{"compound": "Ca3RhZn2", "space_group": "Pnma", "method": "DFT (r2SCAN)", "EFG Vzz (Rh) [×10²¹ V/m²]": 3.63, "EFG asymmetry parameter η at the Rh site": 0.73}
{"compound": "orthorhombic Na2TlCl5", "space_group": "Cmcm", "method": "r²SCAN+rVV10", "EFG Vzz (Na) [×10²¹ V/m²]": 0.60, "EFG asymmetry parameter η at the Na site": 0.40, "magnitude of CQ(Na) [MHz]": 1.50, "highest NQR transition frequency for Na [MHz]": 0.772, "EFG Vzz (Tl) [×10²¹ V/m²]": 28.4, "EFG asymmetry parameter η at the Tl site": 0.13}
{"compound": "monoclinic BaAg2GeF8", "space_group": "P2/m", "method": "DFT (r2SCAN)", "EFG Vzz (Ag) [×10²¹ V/m²]": 11.5, "EFG asymmetry parameter η at the Ag site": 0.23, "EFG Vzz (Ba) [×10²¹ V/m²]": -16.5, "EFG asymmetry parameter η at the Ba site": 0.77, "magnitude of CQ(Ba) [MHz]": 94.0, "highest NQR transition frequency for Ba [MHz]": 51.4}
{"compound": "triclinic Ca6Si6O17(OH)2", "space_group": "P-1", "method": "DFT (r2SCAN)", "EFG Vzz (H) [×10²¹ V/m²]": 4.39, "EFG asymmetry parameter η at the H site": 0.01, "magnitude of CQ(H) [MHz]": 0.303, "highest NQR transition frequency for H [MHz]": 0.228}
{"compound": "Y2Fe3Al14", "space_group": "P63/mmc", "method": "DFT (r2SCAN)", "EFG Vzz (Fe) [×10²¹ V/m²]": -2.92, "EFG asymmetry parameter η at the Fe site": 0.55}
{"compound": "tetragonal IrAuZn2", "space_group": "P4/mmm", "method": "DFT (r2SCAN)", "EFG Vzz (Zn) [×10²¹ V/m²]": 4.76, "EFG asymmetry parameter η at the Zn site": 0.07, "magnitude of CQ(Zn) [MHz]": 14.0, "highest NQR transition frequency for Zn [MHz]": 4.21}
{"compound": "K3PuSb2Te6", "space_group": "C2/m", "method": "r²SCAN+rVV10", "EFG Vzz (Sb) [×10²¹ V/m²]": -1.83, "EFG asymmetry parameter η at the Sb site": 0.16, "magnitude of CQ(Sb) [MHz]": 24.0, "highest NQR transition frequency for Sb [MHz]": 7.17}
{"compound": "monoclinic Sc2Co2Ge", "space_group": "C2/c", "method": "DFT (r2SCAN)", "EFG Vzz (Sc) [×10²¹ V/m²]": 2.67, "EFG asymmetry parameter η at the Sc site": 0.89, "magnitude of CQ(Sc) [MHz]": 14.2, "highest NQR transition frequency for Sc [MHz]": 2.79, "EFG Vzz (Co) [×10²¹ V/m²]": -1.45, "EFG asymmetry parameter η at the Co site": 0.20}
{"compound": "triclinic YVS4", "space_group": "P-1", "method": "r²SCAN+rVV10", "EFG Vzz (Y) [×10²¹ V/m²]": 3.17, "EFG asymmetry parameter η at the Y site": 0.32, "EFG Vzz (V) [×10²¹ V/m²]": -3.13, "EFG asymmetry parameter η at the V site": 0.53, "magnitude of CQ(V) [MHz]": 3.93, "highest NQR transition frequency for V [MHz]": 0.818}
{"compound": "Sr2YCu2FeO7", "space_group": "Ima2", "method": "r²SCAN+U", "EFG Vzz (Sr) [×10²¹ V/m²]": -2.96, "EFG asymmetry parameter η at the Sr site": 0.57, "magnitude of CQ(Sr) [MHz]": 21.8, "highest NQR transition frequency for Sr [MHz]": 3.54, "EFG Vzz (Y) [×10²¹ V/m²]": -2.91, "EFG asymmetry parameter η at the Y site": 0.02}
{"compound": "tetragonal YTiCo", "space_group": "P4/nmm", "method": "DFT (r2SCAN)", "EFG Vzz (Y) [×10²¹ V/m²]": 0.79, "EFG asymmetry parameter η at the Y site": 0.00, "EFG Vzz (Ti) [×10²¹ V/m²]": 3.04, "EFG asymmetry parameter η at the Ti site": 0.00, "magnitude of CQ(Ti) [MHz]": 18.2, "highest NQR transition frequency for Ti [MHz]": 3.90}
{"compound": "rhombohedral LiAcNI", "space_group": "R3m", "method": "r²SCAN+rVV10", "EFG Vzz (Li) [×10²¹ V/m²]": -0.37, "EFG asymmetry parameter η at the Li site": 0.00, "magnitude of CQ(Li) [MHz]": 0.355, "highest NQR transition frequency for Li [MHz]": 0.177, "EFG Vzz (Ac) [×10²¹ V/m²]": 39.0, "EFG asymmetry parameter η at the Ac site": 0.00}
{"compound": "triclinic TiPN3", "space_group": "P-1", "method": "DFT (r2SCAN)", "EFG Vzz (Ti) [×10²¹ V/m²]": 4.86, "EFG asymmetry parameter η at the Ti site": 0.77, "magnitude of CQ(Ti) [MHz]": 29.0, "highest NQR transition frequency for Ti [MHz]": 5.82, "EFG Vzz (P) [×10²¹ V/m²]": -2.99, "EFG asymmetry parameter η at the P site": 0.82}
{"compound": "triclinic C13H14Cl2N2O2RuS", "space_group": "P-1", "method": "r²SCAN+rVV10", "EFG Vzz (Ru) [×10²¹ V/m²]": 12.8, "EFG asymmetry parameter η at the Ru site": 0.87, "magnitude of CQ(Ru) [MHz]": 142, "highest NQR transition frequency for Ru [MHz]": 38.4, "EFG Vzz (S) [×10²¹ V/m²]": -22.1, "EFG asymmetry parameter η at the S site": 0.57}
{"compound": "Ti3Fe2Ni", "space_group": "P4/mmm", "method": "DFT (r2SCAN)", "EFG Vzz (Fe) [×10²¹ V/m²]": 0.36, "EFG asymmetry parameter η at the Fe site": 0.00, "EFG Vzz (Ni) [×10²¹ V/m²]": -0.28, "EFG asymmetry parameter η at the Ni site": 0.00, "magnitude of CQ(Ni) [MHz]": 1.08, "highest NQR transition frequency for Ni [MHz]": 0.541}
{"compound": "triclinic Nb2VMo8", "space_group": "P1", "method": "DFT (r2SCAN)", "EFG Vzz (V) [×10²¹ V/m²]": 0.39, "EFG asymmetry parameter η at the V site": 0.88, "magnitude of CQ(V) [MHz]": 0.491, "highest NQR transition frequency for V [MHz]": 0.096}
{"compound": "hexagonal YZrFe8B2", "space_group": "P6/mmm", "method": "DFT (r2SCAN)", "EFG Vzz (B) [×10²¹ V/m²]": -0.80, "EFG asymmetry parameter η at the B site": 0.00, "magnitude of CQ(B) [MHz]": 0.787, "highest NQR transition frequency for B [MHz]": 0.393}
{"compound": "tetragonal ordered Cd0.5Zn0.5Se2C2N2", "space_group": "I-4", "method": "DFT (r2SCAN)", "EFG Vzz (Se) [×10²¹ V/m²]": 55.0, "EFG asymmetry parameter η at the Se site": 0.45}
{"compound": "tetragonal InSb3", "space_group": "P4/nmm", "method": "r²SCAN+rVV10", "EFG Vzz (In) [×10²¹ V/m²]": -1.34, "EFG asymmetry parameter η at the In site": 0.00, "magnitude of CQ(In) [MHz]": 25.0, "highest NQR transition frequency for In [MHz]": 4.17}
{"compound": "Fr2LaInCl6", "space_group": "Fm-3m", "method": "r²SCAN+rVV10", "EFG Vzz (Fr) [×10²¹ V/m²]": 0.00, "EFG Vzz (La) [×10²¹ V/m²]": 0.00, "EFG Vzz (In) [×10²¹ V/m²]": 0.00, "EFG Vzz (Cl) [×10²¹ V/m²]": 1.96, "EFG asymmetry parameter η at the Cl site": 0.00, "magnitude of CQ(Cl) [MHz]": 3.88}
{"compound": "orthorhombic SrCe2ZnN4", "space_group": "Cmcm", "method": "DFT (r2SCAN)", "EFG Vzz (Zn) [×10²¹ V/m²]": -4.09, "EFG asymmetry parameter η at the Zn site": 0.33, "magnitude of CQ(Zn) [MHz]": 12.1, "highest NQR transition frequency for Zn [MHz]": 3.55}
{"compound": "Ba3Au4", "space_group": "R-3", "method": "DFT (r2SCAN)", "EFG Vzz (Ba) [×10²¹ V/m²]": -4.48, "EFG asymmetry parameter η at the Ba site": 0.85, "magnitude of CQ(Ba) [MHz]": 25.6, "highest NQR transition frequency for Ba [MHz]": 14.2}
{"compound": "trigonal KTlSeO3", "space_group": "P-3m1", "method": "DFT (r2SCAN)", "EFG Vzz (Tl) [×10²¹ V/m²]": -2.74, "EFG asymmetry parameter η at the Tl site": 0.00, "EFG Vzz (Se) [×10²¹ V/m²]": -32.7, "EFG asymmetry parameter η at the Se site": 0.00, "EFG Vzz (O) [×10²¹ V/m²]": 13.0, "EFG asymmetry parameter η at the O site": 0.09}
{"compound": "orthorhombic SnTaS3", "space_group": "Pnma", "method": "r²SCAN+rVV10", "EFG Vzz (Sn) [×10²¹ V/m²]": -12.7, "EFG asymmetry parameter η at the Sn site": 0.83, "EFG Vzz (Ta) [×10²¹ V/m²]": 11.6, "EFG asymmetry parameter η at the Ta site": 0.97, "magnitude of CQ(Ta) [MHz]": 886, "highest NQR transition frequency for Ta [MHz]": 171}